Computed values

formula & case & functional & remark & core-level O 1s binding energy (from the vacuum level of the adsorbate-free surface, calibrated to one measured line) [eV] & core-level O 1s binding-energy shift (relative to the substrate's own line) [eV] \\
\hline
HfO$_{2}$($\bar{1}$11) (monoclinic, hydroxylated, 2.3 terminal OH nm⁻² + 2.3 bridging OH nm⁻²) & surface O atom (bonded to 3 Hf, and to Hf of the adsorbate; 1.3 Å below the adsorbate-free surface's top heavy atom) beside the adsorbed product of the step O-Hf(NEt2)3* + H2O → O-Hf(NEt2)2(OH)* + HNEt2 (earlier: Hf(NEt2)4 binds at O-H and loses NEt2 as HNEt2), coverage 0.76 per nm² & HSE06 ΔSCF on r2SCAN+rVV10 geometries & its lab check passed, but had no case like this; the product may have lower forms & 535.12 & -0.08 \\